Computed values

LaPd₅P (P4/mmm), Se at the P position, 1 out of 4 / r2SCAN+rVV10 / density of states within about 0.4 eV of the Fermi level 0.361 states/eV per atom
Mg4IrPdGe2 (P-6m2), neutral Pd vacancy, 32-atom cell / GGA-PBEsol / density of states within about 0.4 eV of the Fermi level 0.234 states/eV per atom
Pd₃Se₄ (C2/m) / GGA-PBEsol / density of states within about 0.4 eV of the Fermi level 0.487 states/eV per atom / shear modulus (Hill average) 26.04 GPa / Young's modulus (Hill average) 71.52 GPa / Poisson's ratio (Hill average) 0.374 / longitudinal speed of sound in a polycrystal 4.024 km/s / transverse speed of sound in a polycrystal 1.808 km/s
Sr₂VNbO₆ (C2/m), Ba at the Sr position, 1 out of 6 / r²SCAN / density of states within about 0.4 eV of the Fermi level 0.195 states/eV per atom / spin polarisation near the Fermi level 95.82 % / net spin moment of the cell 6 μB / largest spin moment on one atom 1.504 μB
Zr₂BiAs (P6₃/mmc), Cd at the Bi position, 1 out of 8 / r²SCAN / density of states within about 0.4 eV of the Fermi level 0.441 states/eV per atom
Pt₉Pd₂Sb (P4/mmm), neutral Pd vacancy, calculated in a cell of 24 atoms / HSE / density of states within about 0.4 eV of the Fermi level 0.757 states/eV per atom
MnFe₃Ni₂ (P4mm) / GGA-PBEsol / density of states within about 0.4 eV of the Fermi level 1.220 states/eV per atom / spin polarisation near the Fermi level -35.22 % / elastic constant C11 197.1 GPa / elastic constant C12 201.9 GPa / elastic constant C13 159.9 GPa / elastic constant C33 202.5 GPa
Hf3Pb (Pm-3m) / r²SCAN / density of states within about 0.4 eV of the Fermi level 0.933 states/eV per atom / shear modulus (Hill average) 49.31 GPa / Young's modulus (Hill average) 128.8 GPa / elastic constant C11 141.2 GPa / elastic constant C12 95.33 GPa / elastic constant C44 81.84 GPa
CsCl-type ruthenium monosilicide (Pm-3m), Pb at the Si position, 1 out of 16 / HSE / density of states within about 0.4 eV of the Fermi level 0.122 states/eV per atom
cubic BaMoO₃ / HSE / density of states within about 0.4 eV of the Fermi level 0.292 states/eV per atom
Mg₈PdAu₂ (Immm), In at the Mg position (next to 2 Au, 8 Mg and 2 Pd), 1 out of 32 / GGA-PBEsol / density of states within about 0.4 eV of the Fermi level 0.330 states/eV per atom
TiV₂N (P4/nmm), neutral N vacancy, calculated in a cell of 32 atoms / HSEsol / density of states within about 0.4 eV of the Fermi level 0.642 states/eV per atom
Ba2Au4ZnGe3 (P-4m2), neutral Zn-on-Au antisite (site 2 of 3), 30-atom cell / HSE / density of states within about 0.4 eV of the Fermi level 0.341 states/eV per atom
La₂IrPt₃Ga₄ (P-4m2), neutral Ga self-interstitial, calculated in a cell of 30 atoms / r2SCAN+rVV10 / density of states within about 0.4 eV of the Fermi level 0.476 states/eV per atom
Pd₆Cu₅Ge (Immm), neutral Pd antisite on the Cu site (next to 6 Cu and 8 Pd), calculated in a cell of 24 atoms / DFT-LDA / density of states within about 0.4 eV of the Fermi level 0.345 states/eV per atom
Y₄CuSn₈ (Pmm2) / GGA-PBEsol (remark: doubtful) / density of states within about 0.4 eV of the Fermi level 0.368 states/eV per atom
Ba₆PtAu₂P (R3), neutral Au antisite on the P site, calculated in a cell of 40 atoms / rev-vdW-DF2 / density of states within about 0.4 eV of the Fermi level 0.687 states/eV per atom
hexagonal tantalum diboride, Ti at the Ta position, 1 out of 8 / GGA-PBEsol / density of states within about 0.4 eV of the Fermi level 0.302 states/eV per atom
YPd4Zn8 (C2/m), Al substituting for Zn (12-fold site), 1 in 16 / HSE / density of states within about 0.4 eV of the Fermi level 0.356 states/eV per atom
TiNiCuZn (F-43m), Zr at the Ti position, 1 out of 8 / vdW-DF-cx / density of states within about 0.4 eV of the Fermi level 0.694 states/eV per atom
YCu₂Sb₂S₂O₄ (I4/mmm) / DFT-LDA / density of states within about 0.4 eV of the Fermi level 0.294 states/eV per atom
Sn₈Ge₃Si₅ (Pm), Pb at the Sn position (site 7 of 8), 1 out of 16 / r²SCAN / density of states within about 0.4 eV of the Fermi level 0.101 states/eV per atom
La₂PtAuZn₄ (Amm2), Co at the Pt position, 1 out of 4 / WC / density of states within about 0.4 eV of the Fermi level 0.556 states/eV per atom
MnCo₂Al (Fm-3m), Ni at the Co position, x_Ni = 25% / GGA-PBEsol / density of states within about 0.4 eV of the Fermi level 0.514 states/eV per atom / spin polarisation near the Fermi level 44.72 % / net spin moment of the cell 8.952 μB / largest spin moment on one atom 2.837 μB
TaFeAs (Pnma), V substituting for Ta, 1 in 8 / r2SCAN+SOC / density of states within about 0.4 eV of the Fermi level 0.530 states/eV per atom
Mg₆ZnIn₂ (P-62m) / vdW-DF-C09 / density of states within about 0.4 eV of the Fermi level 0.384 states/eV per atom
L10 CoPt (P4/mmm), In substituting for Pt, 1 in 16 / optPBE-vdW / density of states within about 0.4 eV of the Fermi level 1.252 states/eV per atom / spin polarisation near the Fermi level -62.44 % / net spin moment of the cell 34.59 μB / largest spin moment on one atom 1.862 μB
Ca₃IrSn₃ (P-1), neutral Ca vacancy (8-fold site), calculated in a cell of 28 atoms / HSE / density of states within about 0.4 eV of the Fermi level 0.382 states/eV per atom
CaLa₄Te₅ (I4/m) / GGA-PBEsol / density of states within about 0.4 eV of the Fermi level 0.601 states/eV per atom
TiW₂NbSe₈ (P-6m2), Sb at the W position, 1 out of 8 / r2SCAN+rVV10 (remark: doubtful: the cells may differ in a second way, such as a distortion that only some of them made, so their differences needn't come from the stated change) / density of states within about 0.4 eV of the Fermi level 0.395 states/eV per atom
Ge₇Si₅C₂ (R3m), neutral Si vacancy (next to 4 Ge), calculated in a cell of 42 atoms / r²SCAN / density of states within about 0.4 eV of the Fermi level 0.155 states/eV per atom
MnRhSi (Pnma), Ni at the Rh position, x_Ni = 12.5% / DFT-LDA / density of states within about 0.4 eV of the Fermi level 0.638 states/eV per atom / spin polarisation near the Fermi level -25.11 % / net spin moment of the cell 24.88 μB / largest spin moment on one atom 3.187 μB